Computed values

With r2SCAN with HSE06 band edges, we obtain for Rh incorporated on the Zn sublattice (Rh_Zn) in zinc-blende ZnS (dopant-favourable growth limit, (Δμ_Rh, Δμ_Zn) = (-0.25, -1.07) eV with respect to the elements) (remark: the defect may not keep this charge in a larger cell; an unsure finite-size correction; not checked against measurements) a formation energy in the +3 charge state with the Fermi level at the valence band maximum of 1.15 eV.
With HSE06, we obtain for Ba incorporated on the Si sublattice (Ba_Si) in β-silicon nitride (chemical potentials referenced to the elemental phases) (remark: not checked against measurements) a formation energy in the +1 charge state with the Fermi level at the valence band maximum of 8.00 eV and a formation energy in the 0 charge state with the Fermi level at the valence band maximum of 8.53 eV.
Calculations on C incorporated on the O sublattice (C_O) in MgZnO2 in Pmc2_1 (ordered alloy structure, 2a position with a local environment of 2 Mg and 2 Zn at distances averaging 1.98 Å, each μ fixed at its elemental reference value) with HSE06 (remark: an unsure finite-size correction; not checked against measurements) yield a formation energy in the +6 charge state with the Fermi level at the valence band maximum of -0.53 eV.
Calculations on Pt on Al's site in GaAl3P4 in P-43m (an ordered alloy, in the growth that favours it most, with chemical potentials relative to the elements of -1.29 eV for Pt and -0.95 eV for Al) with r2SCAN with HSE06 band edges (remark: the defect may not keep this charge in a larger cell; an unsure finite-size correction; not checked against measurements) yield a formation energy in the +3 charge state with the Fermi level at the valence band maximum of 2.38 eV.
With r2SCAN+rVV10 with HSE06 band edges, we obtain for N at an interstitial site (N_i) in orthorhombic antimony triselenide in Pnma (at the chemical-potential limit giving the lowest formation energy, Δμ(N) = -1.03 eV (elemental reference)) (remark: a lower state may be missing; not checked against measurements) a formation energy in the -3 charge state with the Fermi level at the valence band maximum of 5.68 eV and a formation energy with the Fermi level at midgap of 2.96 eV.
Calculations on Cd on Al's site in InAlP2 in P-4m2 (in the growth that favours it most, with chemical potentials relative to the elements of -0.07 eV for Cd and -1.23 eV for Al) with r2SCAN with HSE06 band edges (remark: not checked against measurements) yield a formation energy in the 0 charge state with the Fermi level at the valence band maximum of 1.17 eV, a formation energy in the -1 charge state with the Fermi level at the valence band maximum of 1.27 eV and a formation energy with the Fermi level at midgap of 0.14 eV.
With HSE06, we obtain for Rh incorporated on the Si sublattice (Rh_Si) in zircon (ZrSiO4) (chemical potentials referenced to the elemental phases) (remark: a hybrid suits this metal reservoir poorly; not checked against measurements) a formation energy in the -2 charge state with the Fermi level at the valence band maximum of 16.62 eV, a formation energy in the -3 charge state with the Fermi level at the valence band maximum of 22.11 eV and a formation energy in the -4 charge state with the Fermi level at the valence band maximum of 27.76 eV.
Calculations on Br incorporated on the As sublattice in ordered AlSb0.75As0.25 in P-43m (ordered alloy, at the chemical-potential limit that minimizes the defect formation energy, μ_Br = -1.66 eV and μ_As = -1.22 eV referenced to the elements) with r2SCAN+rVV10 with HSE06 band edges (remark: not checked against measurements) yield a formation energy in the +2 charge state with the Fermi level at the valence band maximum of 0.48 eV, a formation energy in the +1 charge state with the Fermi level at the valence band maximum of 1.56 eV, a formation energy in the -2 charge state with the Fermi level at the valence band maximum of 6.08 eV and a formation energy with the Fermi level at midgap of 1.90 eV.
Calculations on Ni incorporated on the In sublattice (Ni_In) in InAl3P4 in P-43m (ordered alloy, at the chemical-potential limit that minimizes the defect formation energy, μ_Ni = -0.66 eV and μ_In = -0.45 eV referenced to the elements) with r2SCAN with HSE06 band edges (remark: the defect may not keep this charge in a larger cell; not checked against measurements) yield a formation energy in the +3 charge state with the Fermi level at the valence band maximum of 2.78 eV and a formation energy in the +2 charge state with the Fermi level at the valence band maximum of 2.16 eV.
With r2SCAN with HSE06 band edges, we obtain for Co incorporated on the Pb sublattice (Co_Pb) in orthorhombic perovskite PZO in Pbam (Wyckoff 4g site, 4 O neighbours at a mean 2.50 Å, under the growth conditions most favourable to it, Δμ_Co = 0 eV, Δμ_Pb = -0.06 eV) (remark: not checked against measurements) a formation energy in the +4 charge state with the Fermi level at the valence band maximum of -1.61 eV, a formation energy in the +3 charge state with the Fermi level at the valence band maximum of -1.25 eV, a formation energy in the +2 charge state with the Fermi level at the valence band maximum of -0.60 eV, a formation energy in the +1 charge state with the Fermi level at the valence band maximum of -0.19 eV, a formation energy in the 0 charge state with the Fermi level at the valence band maximum of 1.41 eV and a formation energy in the -1 charge state with the Fermi level at the valence band maximum of 3.78 eV.
With r2SCAN+rVV10 with HSE06 band edges, we obtain for Re incorporated on the Al sublattice (Re_Al) in In3AlAs4 in P-43m (ordered alloy, at the chemical-potential limit that minimizes the defect formation energy, μ_Re = 0 eV and μ_Al = -1.04 eV referenced to the elements) (remark: not checked against measurements) a formation energy in the +3 charge state with the Fermi level at the valence band maximum of 2.23 eV, a formation energy in the +2 charge state with the Fermi level at the valence band maximum of 1.73 eV, a formation energy in the +1 charge state with the Fermi level at the valence band maximum of 2.02 eV, a formation energy in the 0 charge state with the Fermi level at the valence band maximum of 2.59 eV, a formation energy in the -1 charge state with the Fermi level at the valence band maximum of 4.11 eV and a formation energy with the Fermi level at midgap of 2.54 eV.
With r2SCAN with HSE06 band edges, we obtain for Ar at an interstitial site (Ar_i) in hafnium silicate in I4_1/amd (at the chemical-potential limit giving the lowest formation energy, Δμ(Ar) = 0 eV (elemental reference)) (remark: a lower state may be missing; the guest may have taken a host atom's site; not checked against measurements) a formation energy in the +2 charge state with the Fermi level at the valence band maximum of 4.66 eV.
Calculations on C incorporated on the O sublattice (C_O) in alpha-aluminum oxide (chemical potentials referenced to the elemental phases) with HSE06 (remark: not checked against measurements) yield a formation energy in the +5 charge state with the Fermi level at the valence band maximum of -2.24 eV.
With HSE06, we obtain for Re incorporated on the Zr sublattice (Re_Zr) in HZO in P-1 (ordered structure, atoms exchanged with the bulk elements) (remark: an unsure finite-size correction; a hybrid suits this metal reservoir poorly; not checked against measurements) a formation energy in the -5 charge state with the Fermi level at the valence band maximum of 32.13 eV.
Calculations on K incorporated on the Zn sublattice in ordered inverse spinel zinc orthostannate in P4_122 (4c site, 4 O neighbors, mean distance 1.99 Å, chemical potentials giving the lowest formation energy: Δμ(K) = -2.36 eV, Δμ(Zn) = -2.18 eV (elemental references)) with r2SCAN with HSE06 band edges (remark: not converged with the cell's size; not checked against measurements) yield a formation energy in the -1 charge state with the Fermi level at the valence band maximum of 4.20 eV and a formation energy with the Fermi level at midgap of 2.57 eV.
With r2SCAN with HSE06 band edges + a polaron self-interaction correction, we obtain for Bi on Nb's site in B-Nb2O5 in C2/c (in the growth that favours it most, with chemical potentials relative to the elements of -2.06 eV for Bi and -7.36 eV for Nb) (remark: not checked against measurements) a formation energy in the +1 charge state with the Fermi level at the valence band maximum of 1.68 eV.
With r2SCAN with HSE06 band edges, we obtain for Zn incorporated on the Bi sublattice (Zn_Bi) in orthorhombic strontium bismuth tantalate in Cmc2_1 (dopant-favourable growth limit, (Δμ_Zn, Δμ_Bi) = (-2.18, -1.73) eV with respect to the elements) (remark: not checked against measurements) a formation energy in the +3 charge state with the Fermi level at the valence band maximum of -0.31 eV, a formation energy in the +2 charge state with the Fermi level at the valence band maximum of 0.30 eV, a formation energy in the +1 charge state with the Fermi level at the valence band maximum of 1.37 eV, a formation energy in the -1 charge state with the Fermi level at the valence band maximum of 3.31 eV and a formation energy with the Fermi level at midgap of 1.43 eV.
Calculations on As incorporated on the S sublattice (As_S) in Ge4SeS3 in P-1 (ordered alloy, 3-fold Ge-coordinated 2i site, mean neighbor distance 2.44 Å, growth limit where the defect forms most readily, μ − μ(element) = -0.16 eV for As and -0.6 eV for S) with r2SCAN+rVV10 with HSE06 band edges (remark: not checked against measurements) yield a formation energy in the +1 charge state with the Fermi level at the valence band maximum of 1.16 eV, a formation energy in the 0 charge state with the Fermi level at the valence band maximum of 1.28 eV, a formation energy in the -1 charge state with the Fermi level at the valence band maximum of 1.38 eV and a formation energy with the Fermi level at midgap of 0.57 eV.
Calculations on vanadium incorporated on the In sublattice in InAl3As4 in P-43m (ordered alloy, at the chemical-potential limit that minimizes the defect formation energy, μ_V = -1.33 eV and μ_In = -0.78 eV referenced to the elements) with r2SCAN with HSE06 band edges (remark: not converged with the cell's size; not checked against measurements) yield a formation energy in the +1 charge state with the Fermi level at the valence band maximum of 1.23 eV.
Calculations on C incorporated on the Al sublattice (C_Al) in alpha-aluminium fluoride (dopant-favourable growth limit, (Δμ_C, Δμ_Al) = (0, -7.98) eV with respect to the elements) with r2SCAN with HSE06 band edges (remark: an unsure finite-size correction; not checked against measurements) yield a formation energy in the -4 charge state with the Fermi level at the valence band maximum of 39.95 eV and a formation energy in the -5 charge state with the Fermi level at the valence band maximum of 50.66 eV.
With HSE06, we obtain for P at an interstitial site (P_i) in alpha-molybdenum(VI) oxide (chemical potentials referenced to the elemental phases) (remark: a lower state may be missing; not checked against measurements) a formation energy in the +3 charge state with the Fermi level at the valence band maximum of -10.06 eV, a formation energy in the +2 charge state with the Fermi level at the valence band maximum of -8.23 eV, a formation energy in the +1 charge state with the Fermi level at the valence band maximum of -5.66 eV and a formation energy in the 0 charge state with the Fermi level at the valence band maximum of -2.81 eV.
Calculations on Ar at an interstitial site (Ar_i) in B-tantala in C2/c (chemical potentials referenced to the elemental phases) with HSE06 (remark: a lower state may be missing; the guest may have taken a host atom's site; not checked against measurements) yield a formation energy in the +3 charge state with the Fermi level at the valence band maximum of 0.07 eV.
Calculations on Na incorporated on the Ti sublattice (Na_Ti) in rutile titanium dioxide (dopant-favourable growth limit, (Δμ_Na, Δμ_Ti) = (-2.69, -7.76) eV with respect to the elements) with r2SCAN with HSE06 band edges (remark: not checked against measurements) yield a formation energy in the -1 charge state with the Fermi level at the valence band maximum of 5.76 eV.
Calculations on Ta incorporated on the Mg sublattice (Ta_Mg) in MgZn3Se4 in P-43m (ordered alloy, at the chemical-potential limit that minimizes the defect formation energy, μ_Ta = -0.07 eV and μ_Mg = -1.49 eV referenced to the elements) with r2SCAN with HSE06 band edges (remark: not checked against measurements) yield a formation energy in the +2 charge state with the Fermi level at the valence band maximum of -0.59 eV, a formation energy in the +1 charge state with the Fermi level at the valence band maximum of 0.51 eV and a formation energy with the Fermi level at midgap of 1.83 eV.
With r2SCAN+rVV10 with HSE06 band edges, we obtain for vanadium incorporated on the Mg sublattice in Mg3CdTe4 in P-43m (ordered alloy, at the chemical-potential limit that minimizes the defect formation energy, μ_V = -0.25 eV and μ_Mg = -1.02 eV referenced to the elements) (remark: not checked against measurements) a formation energy in the +1 charge state with the Fermi level at the valence band maximum of -0.10 eV, a formation energy in the 0 charge state with the Fermi level at the valence band maximum of 1.16 eV, a formation energy in the -1 charge state with the Fermi level at the valence band maximum of 4.01 eV and a formation energy with the Fermi level at midgap of 1.16 eV.
Calculations on N incorporated on the Sb sublattice (N_Sb) in GaAlSb2 in P-4m2 (ordered alloy, at the chemical-potential limit that minimizes the defect formation energy, μ_N = -2.87 eV and μ_Sb = 0 eV referenced to the elements) with r2SCAN+rVV10 with HSE06 band edges (remark: the defect may not keep this charge in a larger cell; an unsure finite-size correction; not checked against measurements) yield a formation energy in the -3 charge state with the Fermi level at the valence band maximum of 7.89 eV.
Calculations on Er on Pb's site in tetragonal PbTiO3 in P4mm (in the growth that favours it most, with chemical potentials relative to the elements of -5.83 eV for Er and 0 eV for Pb) with r2SCAN with HSE06 band edges (remark: the guest's 4f shell is frozen; not checked against measurements) yield a formation energy in the +1 charge state with the Fermi level at the valence band maximum of -1.64 eV, a formation energy in the 0 charge state with the Fermi level at the valence band maximum of 1.33 eV and a formation energy with the Fermi level at midgap of -0.11 eV.
Calculations on N on Se's site in MgZnSe2 in P-4m2 (an ordered alloy, in the growth that favours it most, with chemical potentials relative to the elements of -1.03 eV for N and -1.66 eV for Se) with r2SCAN+rVV10 with HSE06 band edges + a polaron self-interaction correction (remark: not checked against measurements) yield a formation energy in the 0 charge state with the Fermi level at the valence band maximum of 2.71 eV.
With r2SCAN with HSE06 band edges, we obtain for Ar at an interstitial site (Ar_i) in corundum-type gallium(III) oxide (at the chemical-potential limit giving the lowest formation energy, Δμ(Ar) = 0 eV (elemental reference)) (remark: a lower state may be missing; the guest may have taken a host atom's site; an unsure finite-size correction; not checked against measurements) a formation energy in the +4 charge state with the Fermi level at the valence band maximum of 2.65 eV.
With r2SCAN with HSE06 band edges, we obtain for Pb incorporated on the Al sublattice (Pb_Al) in Al7BN8 in Cm (ordered alloy, 4b site with 4 N nearest neighbors at an average distance of 1.90 Å, under the growth conditions most favorable for the defect, Δμ_Pb = 0 eV and Δμ_Al = -2.23 eV relative to the elemental phases) (remark: the host itself is unstable; the chemical potentials are unsure; an unsure finite-size correction; not checked against measurements) a formation energy in the -4 charge state with the Fermi level at the valence band maximum of 24.25 eV.